{"formula": "Ca2Pt2Ge", "sg": "C2/c", "case": "(101) surface", "xc": "DFT-r2SCAN", "work function φ [eV]": 3.3}